r²SCAN+rVV10 run on 4H-SiC(0001), with one H on each top Si atom, after adsorbing 3.1 HCl per nm², 0.98 nm² surface cell (remark: a rebuilt layer, which a real surface needn't reach; from a provisional projection; on the hexagonally stacked one of this polytype's two terraces) finished: pre-modification mean ICOHP of the back bonds to C that survive, at surface Si that becomes bonded to 1 added Cl = -7.02 eV, ICOHP_avg,after of retained Si–C back bonds for surface Si coordinated by 1 added Cl = -7.27 eV
r²SCAN run on O at the coincidence interface of Cu(111) with Si-terminated 3C-SiC(111), one solute atom per 0.72 nm², matched at 13:9 surface cells, rotated by 13.9°, SiC strained by -1.4% and -1.4% (remark: this method missed its lab check; an idealized interface, with no sites tried inside the SiC; the conductor would break within itself first) finished: ΔW_sep per solute atom (Rice-Wang), solute on the Cu fracture surface, negative for embrittlement = 0.81 eV, areal change in interface separation energy caused by the solute, solute left on the Cu surface = 0.18 J/m^2